DFT results

* O vacancy with added H and F near the interface of amorphous HfO2 on amorphous SiO2, 0.3 Å from interface 1 on the amorphous HfO2 side: DFT-r2SCAN (remark: one site in one model; not checked against measurements) energy to remove the bound H and F as free atoms at constant charge +1 7.19 eV, energy to remove the bound H and F as free atoms at constant charge 0 8.48 eV, Eb(H + F), free-atom reference, positive if bound, EF at EC(amorphous HfO2) 9.46 eV
* O vacancy with added H and F near the interface of amorphous SiO2 on amorphous InGaZnO4, 1.6 Å from interface 1 on the amorphous SiO2 side: DFT-r2SCAN (remark: one site in one model; includes a wider rearrangement of the stack; not checked against measurements) energy to remove the bound H and F as free atoms at constant charge +2 8.79 eV, passivation energy relative to free H and F atoms (positive for binding), EF at the valence-band top of a-InGaZnO4 8.79 eV, Eb relative to isolated H and F atoms, one each (Eb > 0 if bound), EF at midgap of a-InGaZnO4 8.79 eV, Eb(H + F), free-atom reference, positive if bound, EF at EC(amorphous InGaZnO4) 8.79 eV